Computed values

r2SCAN meta-GGA run on SnTaV3O12 (tin tantalum vanadium oxide) (space group R3c, No. 161) (remark: signs depend on the cell's orientation) finished: second-order NLO tensor element d33 = -2.34 pm/V, second-order NLO tensor element d31 = -1.12 pm/V, second-order NLO tensor element d22 = 0.31 pm/V
r2SCAN+SOC run on NbRhGe (space group F-43m), holes (remark: The undoped crystal's own electrons and holes change the coefficient by 10 μV/K or more up to 10¹⁹ per cm³ at 900 K, and the second set's often at heavier doping and lower temperature too. Those values hang on the gap, and on giving electrons and holes the same relaxation time. HSE06 gives these bands a gap of 1.33 eV) finished: S at carrier concentration 1e+18 cm⁻³ and T = 300 K = 565 μV/K, S at carrier concentration 1e+19 cm⁻³ and T = 300 K = 369 μV/K, S at carrier concentration 1e+20 cm⁻³ and T = 300 K = 194 μV/K, S at carrier concentration 1e+21 cm⁻³ and T = 300 K = 99 μV/K
r2SCAN+rVV10 and r2SCAN run on gallium sesquiselenide (space group I41md, No. 109) finished: frequency of the most intense Raman mode = 186 1/cm, area percentage of the strongest Raman peak = 62, scattering efficiency of the strongest Raman line = 1800 ×10⁻⁹ per cm per sr, spectrally integrated Raman efficiency (all bands) = 2900 ×10⁻⁹ per cm per sr, mean ε∞ = 5.59; vs lab value: Ga2Se3 (phase not stated): electronic permittivity = 8.9
r2SCAN+rVV10 and r2SCAN run on C8H12FeK2N12 (space group R-3) finished: Fröhlich polaron constant α of conduction electrons = 11.5, Fröhlich coupling constant α for holes = 15.4, average LO phonon energy = 37 meV
r2SCAN meta-GGA run on InRuO4 (space group P21/c) finished: square root of the a-axis mean-square displacement of In at 298 K = 0.074 Å, rms vibrational amplitude of In in the b direction at 298 K = 0.073 Å, rms displacement of In along c at 298 K = 0.068 Å, square root of the a-axis mean-square displacement of Ru at 298 K = 0.055 Å, rms vibrational amplitude of Ru in the b direction at 298 K = 0.056 Å, rms displacement of Ru along c at 298 K = 0.054 Å
r2SCAN+SOC run on HfCoP (hafnium cobalt phosphide) (space group Pnma, No. 62), p-type carriers (remark: The undoped crystal's own electrons and holes change the coefficient by 10 μV/K or more up to 10²¹ per cm³ at 300 K, up to 10²¹ at 600 K and up to 10²¹ at 900 K, and the second set's often at heavier doping and lower temperature too. Those values, of which some even have their sign reversed, hang on the overlap, and on giving electrons and holes the same relaxation time. r2SCAN can close a real gap. HSE06 gives these bands no gap) finished: S at carrier concentration 1e+18 cm⁻³ and T = 900 K = -39 μV/K, S at carrier concentration 1e+19 cm⁻³ and T = 900 K = -38 μV/K, S at carrier concentration 1e+20 cm⁻³ and T = 900 K = -34 μV/K, S at carrier concentration 1e+21 cm⁻³ and T = 900 K = 16 μV/K
r2SCAN meta-GGA run on CaSi7N10 (space group Pc, No. 7) finished: elastic tensor component C11 = 266 GPa, elastic tensor component C12 = 148 GPa, elastic tensor component C13 = 86.0 GPa, elastic tensor component C22 = 297 GPa, elastic tensor component C23 = 71.8 GPa, elastic tensor component C33 = 335 GPa
r2SCAN meta-GGA run on dibarium magnesium disilicate (space group P-421m, No. 113) finished: maximum squared thickness-shear coupling factor = 0.1 %, maximum e31,f of a clamped film = 0.14 C/m2, energy harvesting figure of merit in the optimum orientation = 0.3 GPa
r2SCAN meta-GGA run on intermetallic NdZn5 (space group P6/mmm, No. 191) (remark: without LO-TO splitting) finished: top zone-centre optical mode = 231 1/cm
r2SCAN and PBEsol+U run on InVSe3 (space group P21/m) finished: highest polar LO phonon frequency = 300 1/cm
HSE06+SOC run on intermetallic SrIn (space group Fdd2, No. 43) finished: intrinsic electrical conductivity in the c direction divided by the relaxation time at 300 K = 9.4 ×10¹⁸ per Ω m s, intrinsic electrical conductivity in the c direction divided by the relaxation time at 600 K = 13 ×10¹⁸ per Ω m s, intrinsic electrical conductivity in the c direction divided by the relaxation time at 900 K = 20 ×10¹⁸ per Ω m s
r2SCAN+U+rVV10 run on Mn(H2PO4)2·2H2O (space group P21/c, No. 14) finished: mean force-constant self-term for Mn = 142 N/m, mean force-constant self-term for H = 224 N/m, mean force-constant self-term for P = 1052 N/m, mean force-constant self-term for O = 437 N/m
r2SCAN meta-GGA run on Dy2SnS5 (dysprosium tin sulfide) (space group Pbam, No. 55) finished: constant-volume specific heat capacity at 298 K = 0.303 kJ/(kg K)
r2SCAN meta-GGA run on lithium hydrogen selenite (space group P212121, No. 19) finished: refractive index for polarisation parallel to the a-axis = 1.579, refractive index for light polarized along the b axis = 1.660, nc = 1.649
r2SCAN meta-GGA run on europium dihydride (space group Pnma, No. 62), at a temperature of 300 K finished: phonon frequency below which 50% of the heat is carried = 61 1/cm, phonon frequency below which 90% of the heat is carried = 101 1/cm
r2SCAN meta-GGA run on magnesiotaaffeite-2N'2S (Al8BeMg3O16) (remark: signs depend on the cell's orientation) finished: clamped-ion electro-optic coefficient r33 = -0.03 pm/V, clamped-ion electro-optic coefficient r13 = 0.00 pm/V, clamped-ion electro-optic coefficient r51 = 0.00 pm/V